Simulation summary

Crystal	Symmetry	System	Functional	Remark	Result
tetragonal Ba2Mn2OSe2F2	I4/mmm	no spin	r²SCAN	doubtful: it includes the strain energy of another functional's geometry	total energy relative to the ferromagnetically initialized calculation 2539 meV per Mn atom
monoclinic Ga8Se7S	Cm	-	LDA	-	computed E_gap 0.7 eV
LiPN2	I-42d	-1.5% biaxial strain in the (001) plane	r²SCAN	-	effective mass of electrons 0.43 mₑ
rhombohedral Zn2TiSnO6	R3	-	rigid-ion Morse (force field)	-	mean atomic volume 11 Å^3/atom
monoclinic Ag3Cu3Sn2	Pm	-	PW91	-	density of states N(E) averaged over approximately E_F ± 0.2 eV 0.251 states/eV per atom
orthorhombic InAlN2	Pmn21	at 6 GPa	MACE-MPA-0 (machine-learned potential)	without LO-TO splitting	maximum zone-center phonon frequency (no LO-TO splitting) 744 cm⁻¹
orthorhombic IrAg	Cmmm	-	SevenNet-l3i5 (machine-learned potential)	-	mean atomic volume 16 Å^3/atom
t-ZrO2	-	-2.25% uniaxial strain along [110]	rigid-ion Morse (force field)	doubtful	strain energy per atom 11.46 meV per atom; uniaxial stress (tension positive) -14.95 GPa